Simulation summary

PBEsol predicts that Mg6Si2SO [C2/m] (remark: doubtful: the cell and its end members may not have kept one structure) has an energy of mixing from Mg3SiO and Mg3SiS in the Imma structure of 37.09 meV/atom.